Simulation summary

## WFeGe (F-43m), (100) surface plane, spin polarisation off
r2SCAN meta-GGA results
remark: may be polar
E_surf: 3.17 J/m²

## Zn3P2S8 (P-4n2), (110) surface plane
r2SCAN meta-GGA results
remark: may be polar
E_surf: 0.43 J/m²